Calculated properties

- Zr4B2TeSe [P-6m2, No. 187]: DFT (PBEsol) volume 17.8 Å³/atom
- AuSbS2 [Pnma]: HSE06+D3(BJ) calculated smallest direct gap 1.533 eV, hole mass (harmonic mean over directions) 0.671 m_e